{"compound": "Ta3Ge5As", "space_group": "C2, monoclinic", "method": "PBEsol", "mean bond length at the Ge site for 10-fold coordination [Å]": 2.780, "mean bond length at the As site for 10-fold coordination [Å]": 2.782}